At the Boltzmann equation in r2SCAN, with Cd's mass set to 24.3 level, Cd3 Mn1 Te4 (Pmm2) (temperature: 300, mass of: Cd, mass: 24.3) (remark: without scattering by spins) shows a b-direction κ_ph at 300 K from the Peierls–Boltzmann equation at the r²SCAN level, with one element assigned a different atomic mass of 8.34 W/m-K and a phonon thermal conductivity in the c direction at 300 K from the BTE with r2SCAN force constants and one element assigned a different mass of 8.77 W/m-K.

According to r2SCAN+rVV10, As1 Cd1 Sb1 Sn1 (Cc) has a ρ of 5.72 g/cm³, a decomposition energy ΔE_d (compound minus competing phases) of 9 meV per atom, a cohesive energy of 2.77 eV per atom and a density of states at the Fermi level of 0.00 per eV per atom.